First-principles data

Bi$_2$Te (#129), external pressure of 1 GPa; PBE+D3(BJ); volume per atom 29.4 Å³/atom